First-principles data

HSE06 gives the point defect Al_Zn (site 4 of 5) in Zn5Hg2MgS8 in P3m1 (on 1 of 15 sublattice sites) a computed gap between filled and empty levels of 0.000 eV.
DD-RSH-CAM gives the point defect Va_P^0 in KBPO4F in Cc (periodic cell with 48 atoms) a computed gap between filled and empty levels of 7.847 eV, a net spin moment of the cell of 1 μB and a largest spin moment on one atom of 0.679 μB.
vdW-DF-cx predicts that chalcopyrite SnCdAs2 in I-42d has a computed gap between filled and empty levels of 0.000 eV.
HSE06 predicts that the point defect Va_Sn^0 (site 3 of 3) in ordered Sn0.5Ge0.5 in P2_1 (periodic cell with 24 atoms) has a computed gap between filled and empty levels of 0.000 eV.
optB86b-vdW gives the point defect Sb_S (next to 3 Cd and 1 Hg) in HgCd5S2Se4 in P3 (with 8.33% antimony) a computed gap between filled and empty levels of 0.000 eV.
PBEsol gives Hg7Se2Te5 in Cm a computed gap between filled and empty levels of 0.000 eV.
HSE06 predicts that the point defect Ni_Al in AlCd2LiSe4 in I-4 (on 1 of 5 sublattice sites) has a computed gap between filled and empty levels of 1.436 eV, a net spin moment of the cell of 3 μB and a largest spin moment on one atom of 1.569 μB.
BEEF-vdW gives the point defect Ge_As (site 1 of 2) in Ga4PAs2Sb in Pm (on 1 of 8 sublattice sites) a computed gap between filled and empty levels of 0.000 eV.
revM11 gives a neutral F interstitial in Li2MoOF5 in Cm (27-atom cell) a computed gap between filled and empty levels of 9.042 eV, a net spin moment of the cell of 2 μB and a largest spin moment on one atom of 0.951 μB.
HSE06+D3(BJ) gives the point defect Zn_In in Ga5InS6 in P3m1 (on 1 of 4 sublattice sites) (remark: doubtful: the k-mesh, or the interpolation on it, may be too coarse) a computed gap between filled and empty levels of 0.109 eV.
r2SCAN gives the point defect In_S (site 1 of 3) in HfS3 in P2_1/m (with 4.17% indium) a computed gap between filled and empty levels of 0.000 eV.
HSE06 predicts that the point defect As_i^0 in In4PAs2Sb in I-4 (periodic cell with 32 atoms) (remark: doubtful: the moment doesn't fit the electron count, so bands are partly filled on this k-mesh) has a computed gap between filled and empty levels of 0.000 eV, a net spin moment of the cell of 0.750 μB and a largest spin moment on one atom of 0.247 μB.
r²SCAN+D3(BJ) predicts that a neutral Mo vacancy (site 4 of 4) in Mo4S7Te in Cm (24-atom cell) has a computed gap between filled and empty levels of 0.076 eV.
HSE06 gives Fe substituting for Mg in geikielite (MgTiO3) in R-3 (1 in 8) a computed gap between filled and empty levels of 2.404 eV, a net spin moment of the cell of 4 μB and a largest spin moment on one atom of 3.648 μB.
PBEsol gives the point defect H_O in antiperovskite SnBa3O (on 1 of 8 sublattice sites) a computed gap between filled and empty levels of 0.000 eV.
PBEsol gives the point defect Ca_Ga (site 2 of 2) in beta-Ga2Se3 in Cc (on 1 of 20 sublattice sites) a computed gap between filled and empty levels of 0.139 eV.
HSE06 predicts that the point defect Ag_Mg in In2MgO4 in Imma (on 1 of 4 sublattice sites) has a computed gap between filled and empty levels of 1.396 eV, a net spin moment of the cell of 1 μB and a largest spin moment on one atom of 0.517 μB.
r²SCAN+D3(BJ) gives the point defect Ge_O (2-fold site) in MoZnO4 in P2/c (with 6.25% germanium) a computed gap between filled and empty levels of 0.497 eV.
PBEsol gives a neutral Cu vacancy in CaCu3Sn4O12 in Im-3 (40-atom cell) a computed gap between filled and empty levels of 0.000 eV.
LDA predicts that the point defect Sb_Se (site 1 of 4) in Sn3HfSe8 in P-1 (on 1 of 16 sublattice sites) has a computed gap between filled and empty levels of 0.000 eV.
r²SCAN+rVV10 gives the point defect Va_P^0 (site 3 of 7) in Al3Ga3InP7 in R3m (periodic cell with 42 atoms) a computed gap between filled and empty levels of 0.098 eV.
HSE06 predicts that the point defect Va_Cs^0 in GdCsS2 in P6_3/mmc (periodic cell with 32 atoms) has a computed gap between filled and empty levels of 0.000 eV, a net spin moment of the cell of 55 μB and a largest spin moment on one atom of 6.865 μB.
HSEsol gives OsBa2HO6 in Cm (remark: not the ground state) a computed gap between filled and empty levels of 1.308 eV and a largest spin moment on one atom of 0.450 μB.
r²SCAN+D4 gives the point defect In_Hg in Zn3HgS3Te in Cm (on 1 of 4 sublattice sites) a computed gap between filled and empty levels of 0.000 eV.